Calculated properties

crystal	case	functional	remark	transition-state energy relative to the neutral passivated site and a hole at the Si₀.₅Ge₀.₅ valence-band maximum [eV]
near-interface Ge dangling-bond defect backed by one Ge and two Si at SiO₂ on relaxed Si₀.₅Ge₀.₅(001)	0.5 Å into the Si0.5Ge0.5 from interface 2, total charge +1, reaction: Ge-H → bare Ge + H in a nearby bond	HISS	one path at one site in one model; the same calculation in HSE06 missed its lab check	2.56